Compound, Symmetry, Case, Method, Remark, Result
Sr3MgV2O9, "P-3m1, trigonal", "Si substitutional on vanadium (Si_V), substituted fraction x = 1/6", r2SCAN, -, net spin moment of the cell 1 μB; largest spin moment on one atom 0.149 μB
Ru2IrCo, "P-6m2, hexagonal", "Pt substitutional on Co (Pt_Co), 25% Pt-doped", mTASK, doubtful, net spin moment of the cell 6.657 μB